{"formula": "the second transition state in the aqueous cleavage of the Ta-O bond of TaO(OH)2-OTaO(OH)2 (a cluster model of Ta2O5) by H3PO4", "case": "6 further explicit waters, etchant at 1 mol/L, a path on which the metal first binds the new group; at this point: H transfer", "xc": "ωB97M-V/SMD//B3LYP-D4", "Ta-O WBO (bond to leaving group)": 0.53, "IAO net charge q(Ta) of the central atom [e]": 2.01, "charge of the departing O atom in the intrinsic atomic orbital basis [e]": -0.81}